Calculated properties

revTPSS predicts that MgSc2C2 in P-6m2 (-0.5% biaxial strain in the (0001) plane) has an energy relative to the unstrained cell of 0.850 meV/atom and a mean in-plane stress, positive in tension of -1.257 GPa. DFT-PBE gives ordered Zr0.5Ti0.5O2 in Cmmm, no. 65 (+2.25% shear, axes [100] and [001]) an energy relative to the unstrained cell of 2.384 meV/atom and a shear stress of 2.882 GPa. EAM (force field) gives Ni5PtFe4 in P2/m, no. 10 (-1.5% equibiaxial strain in (100)) an energy relative to the unstrained cell of 5.210 meV/atom and a mean in-plane stress, positive in tension of -5.037 GPa. HSE03 gives PtZrS4 in P2/m, no. 10 (+3% strain along [010], no Poisson relaxation) (remark: doubtful: it includes the strain energy of another functional's geometry) an energy relative to the unstrained cell of -0.511 meV/atom. CHGNet 0.3.0 (machine-learned potential) predicts that CdMgSSe in Pmm2, no. 25 (under uniaxial strain of +1% in the [010] direction) has an energy relative to the unstrained cell of 0.186 meV/atom and a uniaxial stress, positive in tension of 0.234 GPa. DFT-PBE gives ordered In0.875Ga0.125 in Cmmm, no. 65 (under uniaxial strain of +0.75% in the [100] direction) (remark: doubtful) an energy relative to the unstrained cell of 0.309 meV/atom. PET-OMAD-S (machine-learned potential) predicts that Ga3PSb2 in P3m1, no. 156 (+3% strain along [11-20], no Poisson relaxation) has an energy relative to the unstrained cell of 6.539 meV/atom and a uniaxial stress, positive in tension of 2.697 GPa. DFT-PBEsol predicts that FeNi in C2/m, no. 12 ((001) in-plane biaxial strain of +1.5%, no out-of-plane cell relaxation) (remark: doubtful) has an energy relative to the unstrained cell of 6.746 meV/atom. PET-OMat-S (machine-learned potential) gives Cu3YBa2O8 in P4/mmm, no. 123 (+0.75% equibiaxial strain in (100)) an energy relative to the unstrained cell of 0.701 meV/atom and a mean in-plane stress, positive in tension of 1.193 GPa. PET-OMat-S (machine-learned potential) predicts that AlSc2YN4 in I-4m2, no. 119 ((001) in-plane biaxial strain of +1.5%, no out-of-plane cell relaxation) has an energy relative to the unstrained cell of 6.948 meV/atom and a mean in-plane stress, positive in tension of 6.007 GPa. EAM (force field) gives Al3Co in P4/mmm, no. 123 (under uniaxial strain of -1.2% in the [100] direction) an energy relative to the unstrained cell of 0.750 meV/atom and a uniaxial stress, positive in tension of -1.319 GPa. PBEsol+D3 predicts that ZnMg5O6 in C2/m, no. 12 ((001) in-plane biaxial strain of -3%, no out-of-plane cell relaxation) has an energy relative to the unstrained cell of 23.87 meV/atom and a mean in-plane stress, positive in tension of -14.61 GPa. DFT-PBE gives TiZr2HfO8 in Cm, no. 8 (+2.25% strain along [100], no Poisson relaxation) an energy relative to the unstrained cell of 4.212 meV/atom and a uniaxial stress, positive in tension of 4.592 GPa. CHGNet 0.3.0 (machine-learned potential) gives cubic perovskite lead metastannate (+2% strain along [001], no Poisson relaxation) an energy relative to the unstrained cell of 3.921 meV/atom and a uniaxial stress, positive in tension of 4.506 GPa. DFT-PBE gives cubic rubidium silicofluoride in Fm-3m, no. 225 (under uniaxial strain of +1% in the [001] direction) an energy relative to the unstrained cell of 0.071 meV/atom and a uniaxial stress, positive in tension of 0.201 GPa. DFT-PBEsol gives copper(I) tetrathiophosphate in Pmn2_1, no. 31 (+2.25% shear, axes [100] and [001]) an energy relative to the unstrained cell of 0.926 meV/atom and a shear stress of 0.786 GPa. PET-OMat-S (machine-learned potential) predicts that rock-salt TiN in Fm-3m (+1.5% biaxial strain in the (001) plane) has an energy relative to the unstrained cell of 7.685 meV/atom and a mean in-plane stress, positive in tension of 8.179 GPa. GFN1-xTB (tight binding) predicts that ordered Ge0.75Sn0.25 in C2/m, no. 12 (+4.5% shear, axes [001] and [010]) has an energy relative to the unstrained cell of 4.563 meV/atom and a shear stress of 1.140 GPa. DFT-PBE predicts that Si4Ge3C in P-43m, no. 215 (-1.5% equibiaxial strain in (001)) (remark: doubtful: it includes the strain energy of another functional's geometry) has an energy relative to the unstrained cell of 14.33 meV/atom. EAM (force field) gives γ-CuTi in P4/nmm, no. 129 (+2.25% equibiaxial strain in (001)) an energy relative to the unstrained cell of 3.326 meV/atom and a mean in-plane stress, positive in tension of 1.533 GPa. DFT-PBE gives Hg2Cd5SeTe6 in Imm2, no. 44 (+3% equibiaxial strain in (001)) an energy relative to the unstrained cell of 6.769 meV/atom and a mean in-plane stress, positive in tension of 1.015 GPa. PET-MAD-S 1.6 (machine-learned potential) gives Sn2Ag3In2 in C2/m, no. 12 (+0.75% shear, axes [100] and [010]) (remark: doubtful) an energy relative to the unstrained cell of 0.035 meV/atom and a shear stress of 0.071 GPa. DFT-r2SCAN gives Al3CuPt in P3m1, no. 156 (+2% equibiaxial strain in (0001)) (remark: doubtful) an energy relative to the unstrained cell of 10.87 meV/atom. PET-OMAD-S (machine-learned potential) predicts that Ge7Si5 in P3m1, no. 156 (-3% equibiaxial strain in (10-10)) has an energy relative to the unstrained cell of 19.76 meV/atom and a mean in-plane stress, positive in tension of -5.051 GPa. PET-MAD-S 1.6+D3(BJ) (machine-learned potential) gives tungsten triselenide in P4/ncc, no. 130 ((001) in-plane biaxial strain of -1.5%, no out-of-plane cell relaxation) (remark: doubtful: it relaxed to a cell whose proportions differ from the given one's by over 8%) an energy relative to the unstrained cell of 7.259 meV/atom and a mean in-plane stress, positive in tension of -2.936 GPa. AM05 gives ordered HgS0.5Te0.5 in P3m1, no. 156 (-2% equibiaxial strain in (0001)) an energy relative to the unstrained cell of 5.650 meV/atom and a mean in-plane stress, positive in tension of -1.443 GPa. DFT-PBEsol predicts that Bi3In2Ag2Au3 in C2/m, no. 12 (+3% shear, axes [100] and [010]) has an energy relative to the unstrained cell of 1.415 meV/atom and a shear stress of 0.565 GPa. PET-OMAD-S (machine-learned potential) predicts that Hf2SrBaO6 in P4/mmm, no. 123 (+1% equibiaxial strain in (110)) has an energy relative to the unstrained cell of 2.776 meV/atom and a mean in-plane stress, positive in tension of 3.112 GPa. DFT (LDA) gives willemite-II trisilicon tetranitride (under uniaxial strain of -2% in the [111] direction) an energy relative to the unstrained cell of 6.374 meV/atom and a uniaxial stress, positive in tension of -10.59 GPa. SCAN gives MgZnO2 in P-4m2 (-1% biaxial strain in the (001) plane) an energy relative to the unstrained cell of 1.300 meV/atom and a mean in-plane stress, positive in tension of -1.306 GPa. PBE+D3(BJ) predicts that ordered TaS0.5Se1.5 in R3m, no. 160 (+3% equibiaxial strain in (0001)) has an energy relative to the unstrained cell of 22.41 meV/atom and a mean in-plane stress, positive in tension of 5.646 GPa. PET-OMat-S (machine-learned potential) predicts that Pb5Ge11 in P3m1, no. 156 (+2% equibiaxial strain in (0001)) has an energy relative to the unstrained cell of 6.544 meV/atom and a mean in-plane stress, positive in tension of 1.717 GPa.